Computed values

formula & case & method & remark & mean length of the bonds involved in the stretch [angstrom] \\
\hline
α-cristobalite SiO2(101) slab bearing 4.9 single silanols (≡Si-OH) per square nanometer of surface & band of the symmetric Sn-N stretch of N bonded to two C and Sn (mixed with the skeletal bend at N bonded to two C and Sn; one mode per cell) at the reacting site after the step O-SiMe3* + Sn(NMe2)4 → O-Sn(NMe2)3* + SiMe3(NMe2) (earlier: SiMe3(NMe2) binds at O-H and loses NMe2 as HNMe2), 1.6 nm² cell & PBEsol & the product may have lower forms & 2.060 \\